Computed values

With r2SCAN-D4//ωB97X-D3(BJ), we obtain for the silyl-transfer reaction CoCl2 + SiHCl3 → Co(SiCl3)Cl + HCl in the gas phase (remark: not checked against measurements; the saddle lies below the separated products) an activation enthalpy ΔH‡ at 298 K (quartet pathway, relative to isolated reactants) of 96.0 kJ/mol.
With rev-vdW-DF2, we obtain for SiH* → H* + Si* on Co/Si-terminated CoSi2(110) a silicon-hydrogen distance in the activated complex (bond being broken) of 2.20 Å, an imaginary frequency of the transition state (magnitude, rigid slab) of 444 cm-1, a net QTAIM charge on the adsorbate in the transition state of 0.19 e and a ZPE correction to E_a,fwd of -0.06 eV.
Calculations on an O atom (bonded to 3 In; 2.96 Å from the defect) at two interstitial H from a split H2 (charge 0; as one H on metal and a hydroxyl; the metals nearest to either H are In at 1.9 Å, In at 2.1 Å, In at 2.6 Å, In at 2.6 Å and In at 3.1 Å) in a-In2O3 with r2SCAN meta-GGA (remark: not checked against measurements; a learned potential made the glass; includes a lasting rearrangement of the glass; with the core hole its sign may differ) yield an initial-state ΔBE(O 1s) vs. the O mean in the defect-free film of -0.07 eV and an O 1s BE shift (initial state only, same atom, defective minus pristine) of -0.18 eV.
Calculations on a free-standing HfO2 slab (parent phase: monoclinic P21/c, orientation: (001), cation layers: 6) (dopants in the surface cation layer: 1 Zr for Hf in a bare 2×1 cell of 53 Å²) with r2SCAN on r2SCAN+rVV10 geometries (remark: the same calculation in r2SCAN+rVV10 missed its lab check) yield a segregation energy from the film's middle (negative if favorable) of -0.177 eV per Zr.